First-principles data

Q: What does vdW-DF3-opt1 give for Cd1 Hg2 Te3 in Cmc2_1?
A: The volume is 35.2 Å³/atom.